Computed values

Formula	System	Functional	Remark	Result
clean (0001) surface of ruthenium	H2O adsorbed on a full inhibitor layer of trimethylamine (bound by NMe3 → C3H8N* + ½ H2; 3.2 per nm²), 1.57 nm² cell	rev-vdW-DF2//r²SCAN+rVV10	r2SCAN+rVV10 missed its lab check on layers' densities and losses; includes a rearrangement of the surface	E_ads of the molecule (negative = bound) -0.50 eV
a-HfO2 with an OH site density of 6.7 sites/nm²	reaction C6H15Si* + H2O → C6H16OSi + H* at a full inhibitor layer of butyl(dimethylamino)dimethylsilane (bound by SiMe2(nBu)(NMe2) + H* → SiC6H15* + C2H7N; 2.5 per nm²), 1.19 nm² cell, gas at 10 Pa	transition-state theory on rev-vdW-DF2//r²SCAN+rVV10	r2SCAN+rVV10 missed its lab check on layers' densities and losses; one patch of a glass that a learned potential made; the saddle may be that of another motion; with estimated vibrations	log10[k(250 °C)/s⁻¹] for the adsorbed precursor state reacting 2.1
amorphous SiO2 with 4.1 F per nm²	reaction F* + MoOCl4 → MoOFCl4* (bound by one of its O in the place of that F), 1.45 nm² cell	HSE06-D3(BJ)//r²SCAN+rVV10	not checked against measurements; one patch of a glass that a learned potential made; the slab has a lower form	reaction energy to the adsorbed products, relative to the separated reactants 0.18 eV
clean (110) surface of tungsten	reaction C8H17S* + H2O → OctSH + OH* at a full inhibitor layer of 1-octanethiol (bound by OctSH → C8H17S* + ½ H2; 6.1 per nm²), 1.48 nm² cell	r²SCAN+rVV10	this method missed its lab check on layers' densities and losses; a higher saddle may lie on the way; other bonds change too	largest local barrier along the path, from an on-path minimum 0.94 eV
bare TiN(100) slab	reaction C8H17S* → C8H16 + SH* at a full inhibitor layer of 1-octanethiol (bound by OctSH → C8H17S* + ½ H2; 5.6 per nm²), 1.78 nm² cell	transition-state theory on rev-vdW-DF2//r²SCAN+rVV10	r2SCAN+rVV10 missed its lab check on layers' densities and losses; with estimated vibrations	log10(k_f/s⁻¹) at 250 °C -13.8
bare Cu(111)	reaction Mo(C6H6)2 → C12H11Mo* + H* (by C-H scission), 0.88 nm² cell	RPBE//r²SCAN+rVV10	not checked against measurements; a structure isn't fully relaxed	E(adsorbed products) − E(separated reactants), with the surface annealed 1.47 eV